compound	system	functional	remark	result
thermal ALD of CuAl on Al/Cu-terminated η2-CuAl(001) (axes b < c < a) from Cu(hfac)(vtms), then Al(N(CH3)2)3, then H2	doses: 10 Pa for 2 s then 100 Pa for 10 s then 100 Pa for 10 s, with 5 s purges, hfac: hexafluoroacetylacetonate, vtms: vinyltrimethylsilane, SiC5H12	a mean-field microkinetic model on RPBE//rev-vdW-DF2 (worse than guessing on published processes)	this model missed its lab check; the precursor already loosens a ligand as it lands; the model has no sink for the precursor's carbon, so any that stays limits growth; saturation is unsure, as dense layers rebuild the surface; no growth of CuAl, with solid C favoured; that may be false, as this functional puts deposition too far uphill; the co-reactant alone keeps depositing its own metal; not yet steady	net Al GPC at 400 °C 0.018 atoms/nm²; net Cu GPC at 400 °C 0.012 atoms/nm²
thermal ALD of Ni2Al3 on Al-terminated Ni2Al3(10-11) from Ni(dmap)2, then AlI3, then H2	doses: 10 Pa for 2 s then 100 Pa for 10 s then 100 Pa for 10 s, with 5 s purges, dmap: 1-dimethylamino-2-propoxide	a mean-field microkinetic model on rev-vdW-DF2 (worse than guessing on published processes)	this model missed its lab check; growth from the precursor alone may be false; the precursor already loosens a ligand as it lands; the model has no sink for the precursor's carbon, so any that stays limits growth; saturation is unsure, as dense layers rebuild the surface; unlimited, CVD-like growth from an endless supply of gas, off the film's composition, with solid Al2O3 favoured; not yet steady	net Al GPC at 400 °C 0.064 atoms/nm²; net Ni GPC at 400 °C 0.26 atoms/nm²
thermal ALD of CuAl2 on Al-terminated θ-CuAl2(001) from Cu(hfac)2, then Al(CH3CH(CH2)CH3)3	doses: 10 Pa for 2 s then 100 Pa for 10 s, with 5 s purges, hfac: hexafluoroacetylacetonate	a mean-field microkinetic model on r²SCAN+rVV10//rev-vdW-DF2 (worse than guessing on published processes)	this model missed its lab check; the precursor already loosens a ligand as it lands; the model has no sink for the precursor's carbon, so any that stays limits growth; saturation is unsure, as dense layers rebuild the surface; no growth of CuAl2, with solid C favoured; that may be false, as this functional puts deposition too far uphill; the co-reactant alone keeps depositing its own metal	net Al GPC at 300 °C 0.00 atoms/nm²; net Cu GPC at 300 °C 0.00 atoms/nm²
thermal ALD, film: RuAl, starting surface: RuAl(110), mixed Al/Ru termination, pulse sequence: RuH$_2$(PF$_3$)$_4$, Al(CH$_3$)$_3$	doses: 10 Pa for 2 s then 100 Pa for 10 s, with 5 s purges	a mean-field microkinetic model on rev-vdW-DF2 (worse than guessing on published processes)	this model missed its lab check; growth from the precursor alone may be false; unlimited, CVD-like growth from an endless supply of gas, off the film's composition, with solid AlF3 favoured; the precursor alone deposits more if its residues can form a compound	net Al GPC at 200 °C 0.00 atoms/nm²; net Ru GPC at 200 °C 0.36 atoms/nm²
thermal ALD of NiAl on Al-terminated NiAl(100) from Ni(tmeda)Cl2, then AlI3, then H2	doses: 10 Pa for 2 s then 100 Pa for 10 s then 100 Pa for 10 s, with 5 s purges, tmeda: tetramethylethylenediamine	a mean-field microkinetic model on rev-vdW-DF2 (worse than guessing on published processes)	this model missed its lab check; growth from the precursor alone may be false; the precursor already loosens a ligand as it lands; the model has no sink for the precursor's carbon, so any that stays limits growth; no growth of NiAl; that may be false, as this functional puts deposition too far uphill	net Al GPC at 100 °C 0.00 atoms/nm²; net Ni GPC at 100 °C 0.00 atoms/nm²
Al$_3$Ti thermal ALD (TiCl$_4$/purge/AlH$_3$(N(CH$_3$)$_3$)/purge) on Al-terminated Al$_3$Ti(110)	doses: 10 Pa for 2 s then 100 Pa for 10 s, with 5 s purges	a mean-field microkinetic model on optB88-vdW//rev-vdW-DF2 (worse than guessing on published processes)	this model missed its lab check; some by-products' volatility is assumed; saturation is unsure, as dense layers rebuild the surface; the cycles deposit an excess of the co-reactant's metal, off the film's composition, with solid AlN favoured; the amount may depend on the film's assumed reach; the co-reactant alone keeps depositing its own metal; not yet steady; the outcome rests on a by-product's vapour pressure, which is very unsure	net Al GPC at 300 °C 7800 atoms/nm²